{"formula": "L21 Fe2VAl", "xc": "hybrid DFT (HSE06)", "calculated direct band gap [eV]": 1.37, "calculated E_g (with SOC) [eV]": 1.11, "calculated smallest direct gap including spin–orbit coupling (SOC) [eV]": 1.37}
{"formula": "PbThV2O8", "sg": "I-4m2", "xc": "hybrid DFT (HSE06)", "calculated direct band gap [eV]": 3.92, "calculated E_g (with SOC) [eV]": 3.37, "calculated smallest direct gap including spin–orbit coupling (SOC) [eV]": 3.86}
{"formula": "Tm(NO3)3", "sg": "P21/c, no. 14", "xc": "hybrid DFT (HSE06)", "remark": "4f levels left out", "calculated direct band gap [eV]": 5.35}
{"formula": "Tl3In2Br5", "sg": "C2/m", "xc": "hybrid DFT (HSE06)", "calculated direct band gap [eV]": 2.12, "calculated E_g (with SOC) [eV]": 1.97, "calculated smallest direct gap including spin–orbit coupling (SOC) [eV]": 1.97}
{"formula": "Rb6AuBr5", "sg": "C2/m, no. 12", "xc": "hybrid DFT (HSE06)", "calculated direct band gap [eV]": 4.52, "calculated E_g (with SOC) [eV]": 4.43, "calculated smallest direct gap including spin–orbit coupling (SOC) [eV]": 4.44}
{"formula": "VPO4", "sg": "Pnma, no. 62", "xc": "r2SCAN+U", "calculated direct band gap [eV]": 1.81}
{"formula": "Yb2MgReO6", "sg": "P21/c, no. 14", "xc": "hybrid DFT (HSE06)", "calculated direct band gap [eV]": 1.29}
{"formula": "Li3(TeO3)(OH)", "sg": "P21/m, no. 11", "xc": "r2SCAN+rVV10", "calculated direct band gap [eV]": 4.27, "calculated E_g (with SOC) [eV]": 4.08}
{"formula": "NpI2Br2", "sg": "P2/m, no. 10", "xc": "hybrid DFT (HSE06)", "calculated direct band gap [eV]": 1.72}
{"formula": "C4H4N2", "sg": "P21/c, no. 14", "xc": "hybrid DFT (HSE06)", "calculated direct band gap [eV]": 4.38, "calculated E_g (with SOC) [eV]": 4.01}
{"formula": "CsRbNaAs", "sg": "P-3m1, no. 164", "xc": "r2SCAN+rVV10", "calculated direct band gap [eV]": 0.63}
{"formula": "AgPt2Se3", "sg": "P-3m1", "xc": "hybrid DFT (HSE06)", "calculated direct band gap [eV]": 0.77, "calculated E_g (with SOC) [eV]": 0.56, "calculated smallest direct gap including spin–orbit coupling (SOC) [eV]": 0.79}
{"formula": "Rb2Pd3S4", "sg": "Fmmm, no. 69", "xc": "hybrid DFT (HSE06)", "calculated direct band gap [eV]": 2.33, "calculated E_g (with SOC) [eV]": 2.20}
{"formula": "RbLiPbO3", "sg": "P21/m, no. 11", "xc": "hybrid DFT (HSE06)", "calculated direct band gap [eV]": 2.81, "calculated E_g (with SOC) [eV]": 2.70, "calculated smallest direct gap including spin–orbit coupling (SOC) [eV]": 2.84}
{"formula": "Ag2SO3", "sg": "P21/c, no. 14", "experiment": "optical gap 3.31 eV (powder, UV-vis diffuse reflectance)", "xc": "hybrid DFT (HSE06)", "calculated direct band gap [eV]": 3.54, "calculated E_g (with SOC) [eV]": 3.49}
{"formula": "CoMnS3", "sg": "P-1, no. 2", "xc": "hybrid DFT (HSE06)", "calculated direct band gap [eV]": 0.88}
{"formula": "Rb2Os3TaO12", "sg": "R-3m, no. 166", "xc": "DFT (r2SCAN)", "calculated direct band gap [eV]": 0.19, "calculated E_g (with SOC) [eV]": 0.06}
{"formula": "Mg3Si6P8", "sg": "P4332, no. 212", "xc": "hybrid DFT (HSE06)", "calculated direct band gap [eV]": 2.70, "calculated E_g (with SOC) [eV]": 2.69}
{"formula": "CsAgLaCl5", "sg": "C2/c, no. 15", "xc": "hybrid DFT (HSE06)", "calculated direct band gap [eV]": 4.88, "calculated E_g (with SOC) [eV]": 4.78}
{"formula": "C8H16B2CaN4", "sg": "Ccce, no. 68", "xc": "hybrid DFT (HSE06)", "calculated direct band gap [eV]": 4.27, "calculated E_g (with SOC) [eV]": 4.27}
{"formula": "FrMgBr3", "sg": "P63/mmc, no. 194", "xc": "hybrid DFT (HSE06)", "calculated direct band gap [eV]": 5.30, "calculated E_g (with SOC) [eV]": 5.22, "calculated smallest direct gap including spin–orbit coupling (SOC) [eV]": 5.22}
{"formula": "TlMgGaF6", "sg": "Imma, no. 74", "xc": "hybrid DFT (HSE06)", "calculated direct band gap [eV]": 6.73, "calculated E_g (with SOC) [eV]": 6.38, "calculated smallest direct gap including spin–orbit coupling (SOC) [eV]": 6.40}
{"formula": "Mg2CdZn2Te5", "sg": "I-4m2, no. 119", "xc": "GW (G0W0@r2SCAN)", "calculated direct band gap [eV]": 2.70, "VBM quasiparticle weight Z": 0.78, "renormalisation factor Z at the conduction-band minimum": 0.80, "calculated E_g (with SOC) [eV]": 2.45, "calculated smallest direct gap including spin–orbit coupling (SOC) [eV]": 2.45}
{"formula": "CaAg2(CO3)2", "sg": "P-3, no. 147", "xc": "hybrid DFT (HSE06)", "calculated direct band gap [eV]": 4.82, "calculated E_g (with SOC) [eV]": 3.92}